Relaxed structures from a DFT study of interstitial Ru inside the layer in free-standing monolayer 2H-WSe2

They can include metastable forms and reference structures, such as a clean host or a free molecule. Learned potentials proposed many of the starting structures, and made any amorphous part.

A slab (RuSe72W36), relaxed in rev-vdW-DF2:
109
Lattice="19.8263 0 0 -9.9132 17.1701 0 0 0 19" pbc="T T F"
Se 16.349 2.518 7.483
Se 8.704 15.761 7.482
Se 0.028 1.924 7.689
Se -1.636 4.993 7.74
Se -8.059 16.118 7.739
Se 3.355 1.9 7.817
Se 1.67 4.817 7.817
Se 6.633 1.906 7.908
Se 9.901 1.913 7.941
Se 13.16 1.899 7.93
Se 4.975 4.78 7.896
Se 8.264 4.777 7.946
Se 14.781 4.924 7.901
Se 6.617 7.63 7.946
Se -3.326 7.712 7.912
Se 0.012 7.705 7.89
Se 3.315 7.653 7.908
Se -1.648 10.522 7.934
Se 1.651 10.511 7.928
Se 4.955 10.48 7.94
Se 10.003 13.2 7.901
Se -6.55 13.295 7.912
Se -3.277 13.344 7.934
Se 6.573 13.309 7.93
Se 0.008 13.359 7.944
Se -4.887 16.189 7.89
Se -1.637 16.207 7.928
Se 4.919 16.195 7.931
Se 11.538 4.785 7.959
Se 9.912 7.63 7.977
Se 13.193 7.668 7.967
Se -4.949 10.497 7.954
Se 8.261 10.461 7.959
Se 11.585 10.453 7.966
Se 3.3 13.345 7.961
Se 1.641 16.217 7.961
Ru 17.476 0.551 8.111
W -1.721 3.045 9.295
W -9.789 17.019 9.294
W 1.655 2.863 9.434
W 14.822 2.948 9.517
W -3.291 5.776 9.542
W 0.001 5.751 9.513
W 8.312 14.224 9.515
W -8.209 14.294 9.542
W -6.584 17.157 9.513
W 6.622 0.001 9.595
W 9.89 0.007 9.623
W 4.95 2.854 9.555
W 8.25 2.864 9.619
W 11.543 2.868 9.628
W 3.294 5.722 9.554
W 6.599 5.718 9.614
W 9.898 5.724 9.649
W 13.181 5.766 9.642
W -4.96 8.604 9.639
W -1.649 8.608 9.598
W 1.66 8.596 9.595
W 4.953 8.575 9.618
W 8.254 8.572 9.649
W -6.594 11.434 9.639
W 3.299 11.423 9.623
W 6.603 11.424 9.627
W 9.932 11.394 9.641
W -3.295 11.452 9.631
W 0.004 11.452 9.624
W -4.935 14.3 9.598
W -1.645 14.309 9.624
W 1.644 14.304 9.637
W 4.949 14.303 9.646
W 3.296 17.166 9.647
W 11.561 8.582 9.668
W 6.356 17.026 9.814
Se -0.094 1.853 10.942
Se 16.538 1.986 11.127
Se 8.336 16.191 11.125
Se 3.241 1.907 11.178
Se -1.639 4.747 11.175
Se 1.62 4.715 11.178
Se 14.89 4.797 11.247
Se 0.006 7.609 11.25
Se 9.947 13.358 11.247
Se -8.274 16.239 11.174
Se -4.973 16.233 11.25
Se 6.572 1.91 11.274
Se 9.894 1.911 11.31
Se 13.239 1.946 11.275
Se 4.918 4.747 11.253
Se 8.232 4.76 11.313
Se 11.553 4.767 11.326
Se -3.285 7.627 11.281
Se 3.288 7.599 11.273
Se 6.587 7.611 11.312
Se 9.898 7.623 11.343
Se 13.226 7.644 11.344
Se -4.94 10.503 11.325
Se -1.642 10.49 11.305
Se 1.647 10.476 11.302
Se 4.949 10.475 11.309
Se 8.252 10.484 11.325
Se 11.581 10.494 11.344
Se 3.295 13.316 11.306
Se -6.603 13.374 11.281
Se -3.302 13.365 11.305
Se -0.004 13.352 11.316
Se 6.653 13.354 11.274
Se -1.67 16.22 11.302
Se 1.614 16.227 11.307
Se 4.763 16.104 11.518

A slab (RuSe72W36, charge -1, net moment 1 μB), relaxed in rev-vdW-DF2:
109
Lattice="19.8263 0 0 -9.9132 17.1701 0 0 0 19" pbc="T T F"
Se 16.368 2.51 7.476
Se 8.706 15.782 7.477
Se 0.045 1.934 7.733
Se -1.637 5.006 7.77
Se -8.049 16.112 7.77
Se 3.356 1.898 7.862
Se 6.633 1.903 7.949
Se 1.669 4.819 7.862
Se 4.973 4.779 7.938
Se 14.789 4.923 7.928
Se -3.324 7.718 7.946
Se 0.011 7.709 7.932
Se 3.313 7.654 7.949
Se 10.006 13.208 7.928
Se -6.543 13.294 7.946
Se -4.884 16.187 7.932
Se 9.902 1.907 7.978
Se 13.165 1.882 7.959
Se 8.264 4.775 7.982
Se 11.543 4.782 7.988
Se 6.615 7.632 7.982
Se 9.913 7.631 8.008
Se 13.196 7.669 7.997
Se -4.946 10.499 7.99
Se -1.649 10.523 7.975
Se 1.646 10.51 7.971
Se 4.95 10.484 7.978
Se 8.26 10.467 7.988
Se 11.588 10.456 7.997
Se -3.277 13.343 7.975
Se 3.277 13.336 7.993
Se 6.56 13.322 7.959
Se -0.001 13.354 7.989
Se -1.641 16.203 7.971
Se 1.623 16.202 7.993
Se 4.876 16.17 7.975
Ru 17.567 0.603 8.169
W -1.703 3.072 9.334
W -9.756 17.021 9.334
W 1.656 2.864 9.48
W 14.842 2.941 9.523
W 8.316 14.244 9.524
W 6.623 -0.002 9.637
W 4.953 2.853 9.597
W 3.295 5.725 9.597
W -3.287 5.785 9.573
W -0.004 5.76 9.554
W -1.651 8.612 9.639
W 1.658 8.598 9.637
W -8.199 14.293 9.573
W -4.933 14.296 9.639
W -6.579 17.148 9.554
W 9.888 0 9.663
W 8.253 2.862 9.655
W 11.55 2.865 9.655
W 6.601 5.719 9.65
W 9.902 5.722 9.679
W 13.185 5.767 9.668
W -4.96 8.606 9.673
W 4.953 8.578 9.655
W 8.255 8.576 9.679
W 11.564 8.584 9.698
W -6.593 11.433 9.673
W -0.001 11.449 9.668
W 3.292 11.425 9.663
W 6.603 11.432 9.655
W 9.935 11.397 9.668
W -3.295 11.452 9.671
W -1.65 14.307 9.668
W 1.632 14.297 9.681
W 4.915 14.293 9.678
W 3.27 17.142 9.678
W 6.368 17.031 9.788
Se -0.093 1.854 10.979
Se 16.544 1.979 11.129
Se 8.333 16.2 11.129
Se 3.244 1.903 11.219
Se 1.618 4.72 11.219
Se -1.643 4.763 11.221
Se -8.262 16.227 11.22
Se 6.577 1.91 11.313
Se 9.903 1.912 11.342
Se 13.258 1.941 11.288
Se 4.921 4.749 11.292
Se 8.238 4.762 11.345
Se 14.892 4.783 11.265
Se -3.289 7.628 11.317
Se 0.004 7.612 11.292
Se 3.29 7.603 11.313
Se 6.591 7.615 11.345
Se -1.647 10.488 11.348
Se 1.646 10.475 11.345
Se 4.955 10.482 11.342
Se -6.604 13.369 11.317
Se -3.306 13.362 11.348
Se 6.658 13.372 11.288
Se 9.936 13.367 11.265
Se -4.971 16.229 11.292
Se -1.671 16.22 11.345
Se 11.561 4.763 11.351
Se 9.901 7.624 11.37
Se 13.226 7.641 11.373
Se -4.943 10.501 11.362
Se 8.253 10.492 11.351
Se 11.578 10.495 11.373
Se -0.011 13.348 11.361
Se 3.284 13.313 11.352
Se 1.606 16.22 11.353
Se 4.772 16.109 11.524

A slab (RuSe72W36, charge -2), relaxed in rev-vdW-DF2:
109
Lattice="19.8263 0 0 -9.9132 17.1701 0 0 0 19" pbc="T T F"
Se 16.393 2.482 7.457
Se 8.693 15.818 7.457
Se 0.032 1.926 7.751
Se -1.637 5.012 7.75
Se -8.044 16.108 7.75
Se 3.347 1.897 7.857
Se 6.631 1.902 7.941
Se 1.664 4.812 7.857
Se 4.968 4.776 7.93
Se 14.804 4.914 7.92
Se -3.322 7.722 7.935
Se 0.009 7.71 7.925
Se 3.31 7.654 7.941
Se 10.006 13.226 7.92
Se -6.539 13.294 7.935
Se -4.884 16.185 7.925
Se 9.907 1.902 7.971
Se 13.178 1.862 7.964
Se 8.265 4.772 7.971
Se 11.552 4.776 7.977
Se 6.613 7.633 7.971
Se 9.915 7.632 7.995
Se 13.202 7.669 7.981
Se -4.941 10.502 7.976
Se -1.647 10.525 7.965
Se 1.645 10.511 7.965
Se 4.949 10.491 7.971
Se 8.26 10.479 7.977
Se 11.59 10.46 7.981
Se -3.274 13.343 7.965
Se 3.268 13.339 7.992
Se 6.549 13.344 7.964
Se -0.002 13.353 7.987
Se -1.64 16.201 7.965
Se 1.621 16.193 7.992
Se 4.879 16.171 7.997
Ru 17.598 0.621 8.249
W -1.706 3.11 9.345
W -9.725 16.999 9.345
W 1.649 2.86 9.481
W 14.87 2.93 9.508
W -0.012 5.763 9.548
W 8.32 14.275 9.508
W -6.581 17.139 9.548
W 4.951 2.849 9.588
W 8.253 2.86 9.644
W 11.555 2.861 9.646
W 3.291 5.725 9.588
W 6.601 5.719 9.638
W -3.27 5.791 9.563
W -1.653 8.618 9.63
W 1.657 8.599 9.629
W 4.951 8.579 9.644
W 6.603 11.438 9.646
W -8.185 14.305 9.563
W -4.928 14.291 9.63
W -3.29 17.167 9.629
W 9.907 5.72 9.664
W 13.192 5.77 9.653
W -4.96 8.61 9.66
W 8.255 8.581 9.664
W 11.568 8.587 9.681
W -6.589 11.431 9.66
W -0.003 11.448 9.664
W 3.287 11.426 9.659
W 9.941 11.402 9.653
W -3.293 11.453 9.662
W -1.653 14.305 9.663
W 1.624 14.292 9.685
W 4.888 14.292 9.688
W 3.256 17.119 9.688
W -0.026 17.165 9.659
W 6.359 17.026 9.815
Se -0.098 1.851 10.973
Se 16.551 1.985 11.136
Se 8.342 16.203 11.136
Se 3.243 1.9 11.214
Se 1.615 4.72 11.214
Se -1.641 4.786 11.236
Se 14.9 4.779 11.245
Se 9.936 13.376 11.245
Se -8.241 16.217 11.237
Se 6.577 1.91 11.303
Se 9.906 1.913 11.331
Se 13.271 1.942 11.276
Se 4.92 4.748 11.279
Se 8.241 4.763 11.329
Se 11.568 4.764 11.336
Se -3.291 7.634 11.306
Se 0.002 7.616 11.282
Se 3.29 7.603 11.303
Se 6.593 7.617 11.329
Se -1.649 10.488 11.342
Se 1.644 10.472 11.339
Se 4.958 10.484 11.331
Se 8.257 10.498 11.336
Se -6.6 13.365 11.306
Se -3.307 13.359 11.342
Se 6.665 13.384 11.276
Se -4.969 16.225 11.282
Se -1.675 16.219 11.339
Se 9.903 7.626 11.35
Se 13.228 7.641 11.358
Se -4.942 10.501 11.351
Se 11.58 10.497 11.358
Se -0.02 13.343 11.359
Se 3.271 13.302 11.361
Se 1.59 16.213 11.361
Se 4.75 16.097 11.543
